With ωB97M-V/SMD//B3LYP-D4 with no outer waters, we obtain for [Ge(HO2)(OH)3(H2O)] in water (trigonal bipyramidal, singlet, ligand bound by 1 O, protonated at O; ligand, in any protonation state: peroxide) an intrinsic atomic orbital partial charge on germanium of 1.75 e, an intrinsic atomic orbital (IAO) charge of the HO2 ligand of -0.55 e, an average IAO charge per hydroxide ligand of -0.46 e, a sum of IAO atomic charges over the coordinated water molecule of 0.17 e and a maximum hydrogen IAO charge of 0.438 e.

With ωB97M-V/SMD//B3LYP-D4 with no outer waters, we obtain for aqueous [Ge(OH)6]²⁻ (octahedral, singlet) an intrinsic atomic orbital partial charge on germanium of 1.64 e, an average IAO charge per hydroxide ligand of -0.61 e and a maximum hydrogen IAO charge of 0.369 e.

With ωB97M-V/SMD//B3LYP-D4 with no outer waters, we obtain for [Ge(C2H4NO2)(OH)3] in water (trigonal bipyramidal, singlet, ligand bound by 1 O on N and 1 carbonyl O, protonated at amide N; ligand, in any protonation state: acetohydroxamate) an intrinsic atomic orbital partial charge on germanium of 1.72 e, an intrinsic atomic orbital charge on the acetohydroxamate ligand of -0.29 e, an average IAO charge per hydroxide ligand of -0.48 e and a maximum hydrogen IAO charge of 0.411 e.

With ωB97M-V/SMD//B3LYP-D4 with no outer waters, we obtain for [Ge(C6H4O2)(OH)2(H2O)] in water (trigonal bipyramidal, singlet, ligand bound by 2 phenolic O; ligand, in any protonation state: catecholate) an intrinsic atomic orbital partial charge on germanium of 1.74 e, an intrinsic atomic orbital charge on the catecholate ligand of -1.08 e, an average IAO charge per hydroxide ligand of -0.45 e, a sum of IAO atomic charges over the coordinated water molecule of 0.24 e and a maximum hydrogen IAO charge of 0.451 e.

With ωB97M-V/SMD//B3LYP-D4 with no outer waters, we obtain for the [GeF4(OH)2]²⁻ dianion in the aqueous phase (six-coordinate octahedral, total spin 0) an intrinsic atomic orbital partial charge on germanium of 1.80 e, an average intrinsic atomic orbital (IAO) charge per F ligand of -0.66 e, an average IAO charge per hydroxide ligand of -0.57 e and a maximum hydrogen IAO charge of 0.383 e.

Calculations on aqueous [Ge(C3H4O3)(OH)2(H2O)] (trigonal bipyramidal, singlet, ligand bound by 1 alcohol O and 1 carboxyl O; ligand, in any protonation state: L-lactate) with ωB97M-V/SMD//B3LYP-D4 with no outer waters yield an intrinsic atomic orbital partial charge on germanium of 1.75 e, an intrinsic atomic orbital charge on the L-lactate ligand of -1.09 e, an average IAO charge per hydroxide ligand of -0.45 e, a sum of IAO atomic charges over the coordinated water molecule of 0.24 e and a maximum hydrogen IAO charge of 0.454 e.